Simulation summary

Q: What does r2SCAN with HSE06 band edges give for Ba on Sn's site in Ba2Sn3O8 [C2/m] (site 4h at 0 0.26 0.5) (remark: further charges may be stable)?
A: The double acceptor level (−1/−2) above Ev is 1.84 eV and the double acceptor level (−1/−2) below Ec is 2.02 eV.